DFT results

Q: What does PET-OMat-S (machine-learned potential) give for Ta3AsP2 (P-6m2)?
A: The polycrystalline shear modulus in the Voigt-Reuss-Hill approximation is 120.7 GPa, the Hill Young's modulus E$_H$ is 298.5 GPa, the second-order elastic constant C$_{11}$ is 276.8 GPa, the second-order elastic constant C$_{12}$ is 115.7 GPa, the second-order elastic constant C$_{13}$ is 134.9 GPa and the second-order elastic constant C$_{33}$ is 404.5 GPa.

Task: estimate the PET-MAD-S 1.6 (machine-learned potential) result for K$_2$WO$_2$F$_4$ (C2/m).
Answer: polycrystalline shear modulus in the Voigt-Reuss-Hill approximation 15.37 GPa, Hill Young's modulus E$_H$ 39.88 GPa, maximum zone-centre vibrational frequency of the computational cell 879.0 1/cm, Poisson's ratio (Hill) 0.297, v$_L$ (polycrystal) 3.430 km/s and polycrystalline shear wave velocity 1.842 km/s

Q: What does PET-OMAD-S (machine-learned potential) give for BaSb (P-6m2)?
A: The polycrystalline shear modulus in the Voigt-Reuss-Hill approximation is 13.69 GPa, the Hill Young's modulus E$_H$ is 35.42 GPa, the second-order elastic constant C$_{11}$ is 47.29 GPa, the second-order elastic constant C$_{12}$ is 28.35 GPa, the second-order elastic constant C$_{13}$ is 14.58 GPa and the second-order elastic constant C$_{33}$ is 48.90 GPa.

Q: What does optB88-vdW give for PbAs$_2$Te$_4$ (R-3m)?
A: The polycrystalline shear modulus in the Voigt-Reuss-Hill approximation is 22.91 GPa, the Hill Young's modulus E$_H$ is 56.81 GPa, the second-order elastic constant C$_{11}$ is 78.37 GPa, the second-order elastic constant C$_{12}$ is 19.11 GPa and the second-order elastic constant C$_{13}$ is 25.49 GPa.

Q: What does PET-OMat-S (machine-learned potential) give for PdSnSb (F-43m)?
A: The polycrystalline shear modulus in the Voigt-Reuss-Hill approximation is 7.80 GPa, the Hill Young's modulus E$_H$ is 22.68 GPa, the second-order elastic constant C$_{11}$ is 103.1 GPa, the second-order elastic constant C$_{12}$ is 72.11 GPa, the second-order elastic constant C$_{44}$ is 4.73 GPa and the Poisson's ratio (Hill) is 0.454.

Q: What does PBEsol give for LuTaS4 (C2/c)?
A: The polycrystalline shear modulus in the Voigt-Reuss-Hill approximation is 38.48 GPa, the Hill Young's modulus E$_H$ is 100.3 GPa, the Poisson's ratio (Hill) is 0.303, the v$_L$ (polycrystal) is 4.532 km/s and the polycrystalline shear wave velocity is 2.411 km/s.

Task: estimate the PET-OMat-S (machine-learned potential) result for Zn4SSeTe2 (Amm2).
Answer: polycrystalline shear modulus in the Voigt-Reuss-Hill approximation 24.60 GPa, Hill Young's modulus E$_H$ 63.51 GPa, Poisson's ratio (Hill) 0.291, v$_L$ (polycrystal) 4.049 km/s, polycrystalline shear wave velocity 2.199 km/s and Debye temperature from elastic constants 247.8 K

Task: estimate the Hartree-Fock result for CdZn$_3$O$_4$ (R3m).
Answer: polycrystalline shear modulus in the Voigt-Reuss-Hill approximation 44.73 GPa, Hill Young's modulus E$_H$ 120.8 GPa, second-order elastic constant C$_{11}$ 208.6 GPa, second-order elastic constant C$_{12}$ 96.11 GPa and second-order elastic constant C$_{13}$ 85.53 GPa

Task: estimate the PET-OMat-S (machine-learned potential) result for Mg$_2$SiGeP$_3$Bi (P1).
Answer: polycrystalline shear modulus in the Voigt-Reuss-Hill approximation 25.48 GPa, Hill Young's modulus E$_H$ 65.99 GPa, maximum zone-centre vibrational frequency of the computational cell 433.8 1/cm, Poisson's ratio (Hill) 0.295, v$_L$ (polycrystal) 4.781 km/s and polycrystalline shear wave velocity 2.577 km/s

Q: What does r²SCAN give for Rb$_2$SrO$_2$ (P-3m1)?
A: The polycrystalline shear modulus in the Voigt-Reuss-Hill approximation is 6.72 GPa, the Hill Young's modulus E$_H$ is 16.62 GPa, the second-order elastic constant C$_{11}$ is 59.40 GPa, the second-order elastic constant C$_{12}$ is 13.76 GPa and the second-order elastic constant C$_{13}$ is 2.30 GPa.

Task: estimate the GFN1-xTB (tight binding) result for AlB$_3$N$_3$As (R3m).
Answer: polycrystalline shear modulus in the Voigt-Reuss-Hill approximation 84.81 GPa, Hill Young's modulus E$_H$ 223.9 GPa, second-order elastic constant C$_{11}$ 346.6 GPa, second-order elastic constant C$_{12}$ 144.6 GPa and second-order elastic constant C$_{13}$ 95.78 GPa

Q: What does PET-OMat-S (machine-learned potential) give for GaAlSb$_2$ (Pmm2)?
A: The polycrystalline shear modulus in the Voigt-Reuss-Hill approximation is 28.99 GPa, the Hill Young's modulus E$_H$ is 72.27 GPa, the Poisson's ratio (Hill) is 0.247, the theoretical Vickers hardness (H$_v$, empirical model) is 4.377 GPa, the v$_L$ (polycrystal) is 4.287 km/s and the polycrystalline shear wave velocity is 2.486 km/s.
In experiments on Al0.5Ga0.5Sb (alloy, F-43m), the Knoop hardness is 335 kgf/mm² (polycrystal).

Task: estimate the PET-OMAD-S (machine-learned potential) result for Cu$_2$HgBr$_2$ClI (P1).
Answer: polycrystalline shear modulus in the Voigt-Reuss-Hill approximation 7.87 GPa, Hill Young's modulus E$_H$ 20.80 GPa, maximum zone-centre vibrational frequency of the computational cell 249.5 1/cm, enthalpy of mixing ΔH$_{mix}$ from the P1 end members Cu$_2$HgBr$_3$I and Cu$_2$HgCl$_3$I -0.528 meV per atom, Poisson's ratio (Hill) 0.322 and v$_L$ (polycrystal) 2.303 km/s

Q: What does PET-MAD-S 1.6 (machine-learned potential) give for Mg3Cd2HgSe6 (P3m1)?
A: The polycrystalline shear modulus in the Voigt-Reuss-Hill approximation is 16.89 GPa, the Hill Young's modulus E$_H$ is 45.35 GPa, the second-order elastic constant C$_{11}$ is 71.88 GPa, the second-order elastic constant C$_{12}$ is 38.59 GPa, the second-order elastic constant C$_{13}$ is 33.46 GPa and the second-order elastic constant C$_{33}$ is 76.78 GPa.

Q: What does SevenNet-0 (machine-learned potential) give for Zr$_3$Pt (Pm-3n)?
A: The polycrystalline shear modulus in the Voigt-Reuss-Hill approximation is 10.92 GPa, the Hill Young's modulus E$_H$ is 31.81 GPa, the second-order elastic constant C$_{11}$ is 136.9 GPa, the second-order elastic constant C$_{12}$ is 114.9 GPa, the second-order elastic constant C$_{44}$ is 10.85 GPa and the Poisson's ratio (Hill) is 0.457.

Task: estimate the PBEsol result for BaCaPI (R3m).
Answer: polycrystalline shear modulus in the Voigt-Reuss-Hill approximation 17.82 GPa, Hill Young's modulus E$_H$ 45.11 GPa, second-order elastic constant C$_{11}$ 59.05 GPa, second-order elastic constant C$_{12}$ 19.08 GPa and second-order elastic constant C$_{13}$ 20.72 GPa

Task: estimate the optPBE-vdW result for B$_2$Cl$_3$I$_3$ (P-6).
Answer: polycrystalline shear modulus in the Voigt-Reuss-Hill approximation 2.72 GPa, Hill Young's modulus E$_H$ 7.05 GPa, second-order elastic constant C$_{11}$ 12.01 GPa, second-order elastic constant C$_{12}$ 1.90 GPa and second-order elastic constant C$_{13}$ 3.96 GPa

Task: estimate the MACE-MPA-0 (machine-learned potential) result for Sc$_3$In$_3$AlN$_7$ (R3m).
Answer: polycrystalline shear modulus in the Voigt-Reuss-Hill approximation 113.3 GPa, Hill Young's modulus E$_H$ 282.3 GPa, second-order elastic constant C$_{11}$ 353.4 GPa, second-order elastic constant C$_{12}$ 121.3 GPa, second-order elastic constant C$_{13}$ 87.97 GPa and second-order elastic constant C$_{33}$ 363.9 GPa

Task: estimate the HISS+SOC result for Cs2Li4Br3Cl3 (I222).
Answer: polycrystalline shear modulus in the Voigt-Reuss-Hill approximation 9.60 GPa, Hill Young's modulus E$_H$ 24.85 GPa, maximum zone-centre vibrational frequency of the computational cell 385.4 1/cm, enthalpy of mixing ΔH$_{mix}$ from the P-4m2 end members CsLi$_2$Br$_3$ and CsLi$_2$Cl$_3$ 4.309 meV per atom, Poisson's ratio (Hill) 0.294 and v$_L$ (polycrystal) 3.197 km/s

Task: estimate the PET-MAD-S 1.6 (machine-learned potential) result for InSc$_3$N$_2$As$_2$ (P3m1).
Answer: polycrystalline shear modulus in the Voigt-Reuss-Hill approximation 12.22 GPa, Hill Young's modulus E$_H$ 34.94 GPa, second-order elastic constant C$_{11}$ 101.4 GPa, second-order elastic constant C$_{12}$ 64.86 GPa, second-order elastic constant C$_{13}$ 68.33 GPa and second-order elastic constant C$_{33}$ 163.7 GPa

Task: estimate the PET-OMAD-S (machine-learned potential) result for TaZr$_3$Mo$_3$Al (R3).
Answer: polycrystalline shear modulus in the Voigt-Reuss-Hill approximation 61.10 GPa, Hill Young's modulus E$_H$ 161.2 GPa, second-order elastic constant C$_{11}$ 226.5 GPa, second-order elastic constant C$_{12}$ 108.2 GPa, second-order elastic constant C$_{13}$ 111.5 GPa and second-order elastic constant C$_{33}$ 221.4 GPa

Q: What does r²SCAN give for GaAl3P3As (Pm)?
A: The polycrystalline shear modulus in the Voigt-Reuss-Hill approximation is 51.21 GPa, the Hill Young's modulus E$_H$ is 128.2 GPa, the Poisson's ratio (Hill) is 0.252, the theoretical Vickers hardness (H$_v$, empirical model) is 7.733 GPa and the v$_L$ (polycrystal) is 7.007 km/s.

Q: What does PET-OMAD-S (machine-learned potential) give for Pb$_2$MgSnTe$_4$ (P2/m)?
A: The polycrystalline shear modulus in the Voigt-Reuss-Hill approximation is 24.08 GPa, the Hill Young's modulus E$_H$ is 61.01 GPa, the Poisson's ratio (Hill) is 0.267, the v$_L$ (polycrystal) is 3.250 km/s, the polycrystalline shear wave velocity is 1.833 km/s and the Debye temperature from elastic constants is 193.4 K.

Task: estimate the PET-OMat-S (machine-learned potential) result for ScTiN (P-6m2).
Answer: polycrystalline shear modulus in the Voigt-Reuss-Hill approximation 61.75 GPa, Hill Young's modulus E$_H$ 157.3 GPa, second-order elastic constant C$_{11}$ 264.6 GPa, second-order elastic constant C$_{12}$ 77.40 GPa, second-order elastic constant C$_{13}$ 38.03 GPa and second-order elastic constant C$_{33}$ 218.4 GPa

Q: What does SevenNet-l3i5 (machine-learned potential) give for LaAuZn$_2$Sn (I4mm)?
A: The polycrystalline shear modulus in the Voigt-Reuss-Hill approximation is 13.29 GPa, the Hill Young's modulus E$_H$ is 37.34 GPa, the second-order elastic constant C$_{11}$ is 80.26 GPa, the second-order elastic constant C$_{12}$ is 46.15 GPa, the second-order elastic constant C$_{13}$ is 64.43 GPa and the second-order elastic constant C$_{33}$ is 103.0 GPa.

Task: estimate the PBEsol result for Pb$_3$GeSSe$_3$ (Cm).
Answer: polycrystalline shear modulus in the Voigt-Reuss-Hill approximation 24.58 GPa, Hill Young's modulus E$_H$ 62.37 GPa, Poisson's ratio (Hill) 0.269, v$_L$ (polycrystal) 3.191 km/s and polycrystalline shear wave velocity 1.794 km/s

Task: estimate the PBEsol result for Rb2CdZnAs2 (P-6m2).
Answer: polycrystalline shear modulus in the Voigt-Reuss-Hill approximation 18.50 GPa, Hill Young's modulus E$_H$ 46.10 GPa, second-order elastic constant C$_{11}$ 81.48 GPa, second-order elastic constant C$_{12}$ 34.61 GPa, second-order elastic constant C$_{13}$ 8.92 GPa and second-order elastic constant C$_{33}$ 36.52 GPa

Q: What does PET-MAD-S 1.6 (machine-learned potential) give for PbSn$_2$SSe$_2$ (P-3m1)?
A: The polycrystalline shear modulus in the Voigt-Reuss-Hill approximation is 24.82 GPa, the Hill Young's modulus E$_H$ is 63.88 GPa, the second-order elastic constant C$_{11}$ is 82.38 GPa, the second-order elastic constant C$_{12}$ is 29.01 GPa, the second-order elastic constant C$_{13}$ is 38.88 GPa and the second-order elastic constant C$_{33}$ is 71.20 GPa.

Q: What does PET-OMat-S (machine-learned potential) give for BaAgAl (P4/nmm)?
A: The polycrystalline shear modulus in the Voigt-Reuss-Hill approximation is 9.63 GPa, the Hill Young's modulus E$_H$ is 25.87 GPa, the second-order elastic constant C$_{11}$ is 57.69 GPa, the second-order elastic constant C$_{12}$ is 6.51 GPa, the second-order elastic constant C$_{13}$ is 21.32 GPa and the second-order elastic constant C$_{33}$ is 35.39 GPa.

Task: estimate the SevenNet-l3i5 (machine-learned potential) result for Cu$_2$CdSiS$_2$Se$_2$ (Fmm2).
Answer: polycrystalline shear modulus in the Voigt-Reuss-Hill approximation 21.70 GPa, Hill Young's modulus E$_H$ 58.50 GPa, Poisson's ratio (Hill) 0.348, v$_L$ (polycrystal) 4.413 km/s, polycrystalline shear wave velocity 2.132 km/s and Debye temperature from elastic constants 257.4 K

Task: estimate the EAM (force field) result for Co$_5$Al$_3$ (Im-3m).
Answer: polycrystalline shear modulus in the Voigt-Reuss-Hill approximation 48.05 GPa, Hill Young's modulus E$_H$ 130.9 GPa, second-order elastic constant C$_{11}$ 182.6 GPa, second-order elastic constant C$_{12}$ 145.5 GPa, second-order elastic constant C$_{44}$ 88.96 GPa and Poisson's ratio (Hill) 0.362

Task: estimate the PBEsol result for Ta$_6$PtAg (Pm-3).
Answer: polycrystalline shear modulus in the Voigt-Reuss-Hill approximation 91.40 GPa, Hill Young's modulus E$_H$ 241.1 GPa, second-order elastic constant C$_{11}$ 428.7 GPa, second-order elastic constant C$_{12}$ 118.7 GPa, second-order elastic constant C$_{44}$ 63.24 GPa and Poisson's ratio (Hill) 0.319